MnAgF4 (space group P21/c, monoclinic)
functional: r²SCAN+rVV10
energy of formation: -2.33 eV per atom

Ca2CN2I2 (space group C2/m, monoclinic)
functional: r²SCAN+rVV10
energy of formation: -1.39 eV per atom

LiOsWO6 (space group Cmmm)
functional: r2SCAN meta-GGA
energy of formation: -1.84 eV per atom

ordered Cs0.5Na0.5Sn (space group P21/c, monoclinic)
functional: r2SCAN meta-GGA
energy of formation: -0.36 eV per atom

TaKSiS5 (space group P-1, triclinic)
functional: r²SCAN+rVV10
energy of formation: -1.06 eV per atom

PHF2 (space group P-1)
functional: r²SCAN+D4
energy of formation: -1.55 eV per atom

Co2Sr3O8 (space group R-3m, rhombohedral)
functional: r2SCAN meta-GGA
energy of formation: -1.95 eV per atom

M'-lutetium tantalate
functional: r2SCAN meta-GGA
energy of formation: -3.52 eV per atom